Computed values

At the r2SCAN+U+V (U and V by linear response) level, CrLiS2 (P-3m1) (element: Cr) shows a maximum atomic moment m_max within r²SCAN+U+V of 2.99 Bohr magnetons.
According to r2SCAN+U+V (U and V by linear response), CdCl2-type nickel chloride (element: Ni) has a maximum atomic moment m_max within r²SCAN+U+V of 1.74 Bohr magnetons.
At the r2SCAN+U+V (U and V by linear response) level, PdNiRb2F6 (P4/mmm) (element: Pd) shows a maximum atomic moment m_max within r²SCAN+U+V of 1.76 Bohr magnetons.
At the r2SCAN+U+V (U and V by linear response) level, ReCsF4 (I4/mcm) (element: Re) shows a maximum atomic moment m_max within r²SCAN+U+V of 1.85 Bohr magnetons.
According to r2SCAN+U+V (U and V by linear response), CoLiF4 (I41md) (element: Co) has a maximum atomic moment m_max within r²SCAN+U+V of 3.12 Bohr magnetons.
According to r2SCAN+U+V (U and V by linear response), KNiCl3 (Pm-3m) (element: Ni) has a maximum atomic moment m_max within r²SCAN+U+V of 1.73 Bohr magnetons.
At the r2SCAN+U+V (U and V by linear response) level, NiCuNaF6 (Pc) (element: Cu) shows a maximum atomic moment m_max within r²SCAN+U+V of 1.75 Bohr magnetons.
According to r2SCAN+U+V (U and V by linear response), FeAl2O4 (iron aluminate) (I41/amd) (element: Fe) has a maximum atomic moment m_max within r²SCAN+U+V of 3.37 Bohr magnetons.
At the r2SCAN+U+V (U and V by linear response) level, TiOCl (Pmmn) (element: Ti) shows a maximum atomic moment m_max within r²SCAN+U+V of 0.70 Bohr magnetons.
According to r2SCAN+U+V (U and V by linear response), CrMn2Br6 (Pnnm) (element: Cr) has a maximum atomic moment m_max within r²SCAN+U+V of 4.58 Bohr magnetons.
At the r2SCAN+U+V (U and V by linear response) level, MnMgCl4 (Fdd2) (element: Mn) shows a maximum atomic moment m_max within r²SCAN+U+V of 4.55 Bohr magnetons.
According to r2SCAN+U+V (U and V by linear response), cubic cobalt(II) oxide (Fm-3m) (element: Co) has a maximum atomic moment m_max within r²SCAN+U+V of 2.64 Bohr magnetons.
According to r2SCAN+U+V (U and V by linear response), AlFe3Li4O8 (R-3m) has a maximum atomic moment m_max within r²SCAN+U+V of 4.03 Bohr magnetons.
According to r2SCAN+U+V (U and V by linear response), Fe2CrBr6 (Pnnm) (element: Cr) has a maximum atomic moment m_max within r²SCAN+U+V of 3.70 Bohr magnetons.
At the r2SCAN+U+V (U and V by linear response) level, tetragonal potassium chromium trifluoride (element: Cr) shows a maximum atomic moment m_max within r²SCAN+U+V of 3.14 Bohr magnetons.
According to r2SCAN+U+V (U and V by linear response), CrF2 (chromium(II) fluoride) (P21/c) (element: Cr) has a maximum atomic moment m_max within r²SCAN+U+V of 3.16 Bohr magnetons.
At the r2SCAN+U+V (U and V by linear response) level, TcOF2 (Cc) (element: Tc) shows a maximum atomic moment m_max within r²SCAN+U+V of 1.43 Bohr magnetons.